At the DFT-PBEsol level, Zr2TiN3 (P2/m) shows a DOS within ~0.4 eV of EF of 0.384 states/eV per atom.
At the DFT-PBEsol level, a neutral C interstitial in TiNbGe4 (Amm2) (30-atom cell) shows a DOS within ~0.4 eV of EF of 0.508 states/eV per atom.